Calculations on C15H17N5O2 in P-1 with r²SCAN+rVV10 yield a distance to the next valence band of 0.09 eV.
With r²SCAN+rVV10, we obtain for C6H12Cl2GeSe2 in Cmc21 a field gradient Vzz (Ge) of -6.77 ×10²¹ V/m², a field gradient's asymmetry (Ge) of 0.69, a quadrupole coupling size (Ge) of 32.1 MHz, a highest NQR line (Ge) of 5.13 MHz, a field gradient Vzz (Se) of -44.4 ×10²¹ V/m² and a field gradient's asymmetry (Se) of 0.63.